At the HSE06 level, double perovskite Ca2FeOsO6 [P2_1/c, no. 14] shows a largest single-site spin moment (m_max) of 4.183 μB.
At the HLE17 level, an isolated sheet of HfTi2Te6 (remark: doubtful: the moment doesn't fit the electron count, so bands are partly filled on this k-mesh) shows a largest single-site spin moment (m_max) of 0.217 μB.